Computed values

| Crystal | Space group | System | Method | Density of states N(E) averaged over approximately E_F ± 0.2 eV [states/eV per atom] | Near-E_F spin polarization [%] | Highest spin magnetic moment among all atomic sites [μ_B] | σ_uniaxial (tensile > 0) [GPa] |
|---|---|---|---|---|---|---|---|
| orthorhombic Fe₄Co₂PtNi | Amm2 | -3.6% strain along the [100] axis, no transverse cell relaxation | DFT-PBEsol | 0.803 | -50.23 | 2.627 | -12.08 |